rev-vdW-DF2 run on atomic hydrogen on Rh(211) at a preadsorbed hfac coverage of 1.7 nm⁻², 1.78 nm² cell, hfac: hexafluoroacetylacetonate (remark: the layer has a lower arrangement that the search missed; the search may have missed a lower arrangement of the layer) finished: Bader charge on the adsorbate (net) = -0.16 e, work-function difference between the surface with and without the adsorbate = 0.03 eV, maximum harmonic vibrational wavenumber of the adsorbate = 1314 cm^-1
rev-vdW-DF2 run on MoH2(EtCp)2 adsorbed on Mo(110) precovered with 1.7 (EtCp) per nm², slab cell with a surface area of 1.75 nm² (remark: an adsorbate's ring lies on the surface, and has nearly left its metal) finished: Bader charge on the adsorbate (net) = -1.72 e, work-function difference between the surface with and without the adsorbate = -0.25 eV, maximum harmonic vibrational wavenumber of the adsorbate = 3172 cm^-1
rev-vdW-DF2 run on HCHO* on C2H5-precovered Ru(0001), 5.9 C2H5 nm⁻², slab cell with a surface area of 1.02 nm² finished: Bader charge on the adsorbate (net) = -0.68 e, work-function difference between the surface with and without the adsorbate = 0.29 eV, maximum harmonic vibrational wavenumber of the adsorbate = 3007 cm^-1
rev-vdW-DF2 run on NH3 on Ir(111) at an initial Cp coverage of 1.9 nm⁻², slab cell with a surface area of 1.61 nm² (remark: the layer has a lower arrangement that the search missed) finished: Bader charge on the adsorbate (net) = 0.18 e, work-function difference between the surface with and without the adsorbate = -0.35 eV, maximum harmonic vibrational wavenumber of the adsorbate = 3421 cm^-1